## Ba2 Pt1 (101̄10) surface (space group R3̄m), outermost layer Ba, subsurface Pt
r2SCAN+rVV10 results
E_surf: 0.4 J/m^2

## AuSbO3 (space group C2/m), interstitial O, in equilibrium with the phases into which the crystal would decompose
r2SCAN with HSE06 band edges results
remark: further charges may be stable; The perfect crystal gains by a distortion that a defect or a carrier set off in another calculation, so it is probably unstable at 0 K, and these numbers are for the undistorted form
ΔE_f(q = 0) with the Fermi energy at the VBM: 1.86 eV

## delta′-SrSiO₃, missing O atom, site 4e at 0.4 0.63 0.55
hybrid DFT (HSE06) results
remark: further charges may be stable
transition level (2+/0) above E_v: 3.59 eV
transition level (2+/0) below E_c: 2.92 eV

## Ag2 Co1 La3 (space group Cmmm), neutral missing Co atom, Co-rich
DFT (r2SCAN) results
remark: Another defect let the crystal relax to a form that is 34 meV per atom lower, so the crystal is unstable at 0 K, and these numbers are for the undistorted form
E_f: -0.4 eV

## Fe4Ga (space group I4/m), (110) surface, ending in half a plane of Ga over Fe
DFT (r2SCAN) results
mean of the two principal surface stresses (tension positive): 6.4 N/m

## Cr2 Te3 (0001) surface (space group P3̄1c), outermost layer half a plane of Cr, subsurface 3 Te
DFT (r2SCAN) results
mean of the two principal surface stresses (tension positive): 0.4 N/m

## Ac1 Rb1 S3 Sn1 (space group P2₁/m)
r2SCAN+rVV10 results
E_form: -1.6 eV/atom

## BaTi6O13 (space group P-1), (001) surface, ending in BaO over 3 O, from the bulk band edges
DFT (r2SCAN) results
electron affinity χ: 3.6 eV